DFT results

* AlTlPAs (R3m, #160), titanium substituting for thallium (next to 1 As and 3 P), substituted fraction x = 1/8: MACE-MPA-0 (machine-learned potential) energy of substitution -1.50 eV
* ordered Ge$_{0.75}$Sn$_{0.25}$ (P3m1, #156), gallium substituting for germanium (next to 1 Ge and 3 Sn), substituted fraction x = 1/27: PBE energy of substitution 0.06 eV
* ordered Zr$_{0.5}$Ti$_{0.5}$Si$_2$ (F222, #22), scandium substituting for zirconium, substituted fraction x = 1/6: PET-OMat-S (machine-learned potential) energy of substitution 0.41 eV
* Al$_2$ScN$_3$ (P$\bar{3}$m1, #164), carbon substituting for nitrogen (next to 1 Al and 4 Sc), substituted fraction x = 1/18: SevenNet-l3i5 (machine-learned potential) energy of substitution 3.52 eV
* Al$_3$NPAs (Imm2, #44), tin substituting for aluminum (site 1 of 3), substituted fraction x = 1/15: TPSS (remark: doubtful: it includes the strain energy of another functional's geometry) energy of substitution 1.86 eV
* PbAgLaSb (P4/nmm, #129), cadmium substituting for silver, substituted fraction x = 1/8: PBE energy of substitution -0.16 eV
* ordered Ge$_{0.5}$Si$_{2.5}$N$_4$ (Pm, #6), carbon substituting for nitrogen (site 3 of 8), substituted fraction x = 1/16: PBEsol energy of substitution 3.57 eV
* Ga2NP (P-4m2), O substituting for N, 1 in 8: MACE-MPA-0 (machine-learned potential) energy of substitution -2.65 eV
* β-Ge3N4 (P63/m), O substituting for N (site 1 of 2), 1 in 16: PBE energy of substitution -0.65 eV
* NbSiAs (P4/nmm, #129), zirconium substituting for niobium, substituted fraction x = 1/8: r2SCAN energy of substitution -0.48 eV
* ordered Ge$_{0.375}$Si$_{0.625}$ (P3m1, #156), arsenic substituting for germanium (site 3 of 3), substituted fraction x = 1/12: r2SCAN (remark: doubtful: it includes the strain energy of another functional's geometry) energy of substitution 0.39 eV
* ordered Sn$_{0.1}$Si$_{0.4}$Ge$_{0.5}$ (I$\bar{4}$m2, #119), aluminum substituting for silicon (site 1 of 2), substituted fraction x = 1/12: PET-MAD-S 1.6 (machine-learned potential) energy of substitution -0.12 eV
* GaInN2 (P3m1), Pb substituting for In, 1 in 9: AM05 (remark: doubtful: it includes the strain energy of another functional's geometry) energy of substitution 2.23 eV
* scheelite-type lead tungsten oxide, nitrogen substituting for oxygen, substituted fraction x = 1/16: r2SCAN+rVV10 (remark: doubtful: it includes the strain energy of another functional's geometry) energy of substitution 5.04 eV
* In$_2$AlScN$_4$ (P2/m, #10), tin substituting for indium (site 2 of 2), (001) biaxial strain ε$_∥$ = -1% (ordered-cell indexing), 1 of 8 sublattice sites: SevenNet-0 (machine-learned potential) energy of substitution 0.72 eV
* In$_4$TeSe$_2$S (P3m1, #156), chlorine substituting for selenium (site 2 of 2), substituted fraction x = 1/8: PBE+D3(BJ) energy of substitution 0.15 eV